Crystal & Symmetry & Functional & Result \\
\hline
Cs$_{3}$Al$_{2}$F$_{9}$ & P6$_{3}$/mmc & DFT (r2SCAN) & hole Frohlich coupling 20.5 \\
Zn$_{2}$OSe & I-42d & DFT (r2SCAN) & hole Frohlich coupling 2.24; hole polaron binding 110 meV \\
Sr$_{7}$Sn(BO$_{3}$)$_{6}$ & R-3 & DFT (r2SCAN) & hole Frohlich coupling 15.5 \\
ZnS & P3m1 & DFT (r2SCAN) & hole Frohlich coupling 1.19; hole polaron binding 51 meV \\
AgGaSnSe4 & I-4 & r²SCAN+rVV10 and r²SCAN & hole Frohlich coupling 0.949; hole polaron binding 23 meV \\
K$_{2}$CrO$_{4}$ & Pnma & DFT (r2SCAN) & hole Frohlich coupling 10.5 \\
La$_{2}$OSeF$_{2}$ & R-3m & DFT (r2SCAN) & hole Frohlich coupling 3.97; hole polaron binding 187 meV; hole polaron mass 6.3 m_e \\
Cs$_{3}$SiF$_{7}$ & P4/mbm & DFT (r2SCAN) & hole Frohlich coupling 19.7 \\